First-principles data

When tetragonal Fe$_{3}$Sm$_{2}$Si$_{5}$ (P4/mnc) is calculated with r2SCAN (remark: metallic, and in good metals electrons carry most of the heat), the bulk over shear modulus is 1.26, the longitudinal sound speed is 6.19 km/s, the transverse sound speed is 3.84 km/s, the mean sound speed is 4.24 km/s, the Debye temperature is 509 K and the minimum lattice thermal conductivity is 1.3 W/(m K).

When tetragonal ZnIr$_{2}$TiLa (I$\bar{4}$m2) is calculated with r2SCAN (remark: metallic, and in good metals electrons carry most of the heat), the bulk over shear modulus is 5.11, the longitudinal sound speed is 3.98 km/s, the transverse sound speed is 1.57 km/s, the mean sound speed is 1.78 km/s, the Debye temperature is 198 K and the minimum lattice thermal conductivity is 0.55 W/(m K).

When tetragonal In$_{4}$Ca$_{9}$N (I4/m) is calculated with r2SCAN (remark: metallic, and in good metals electrons carry most of the heat), the bulk over shear modulus is 2.52, the longitudinal sound speed is 3.83 km/s, the transverse sound speed is 1.95 km/s, the mean sound speed is 2.19 km/s, the Debye temperature is 210 K and the minimum lattice thermal conductivity is 0.45 W/(m K).

We ran r2SCAN on hexagonal InMgSm (P$\bar{6}$2m) (remark: metallic, and in good metals electrons carry most of the heat) and found that its bulk over shear modulus is 1.35, its longitudinal sound speed is 4.29 km/s, its transverse sound speed is 2.61 km/s, its mean sound speed is 2.89 km/s, its Debye temperature is 289 K and its minimum lattice thermal conductivity is 0.60 W/(m K).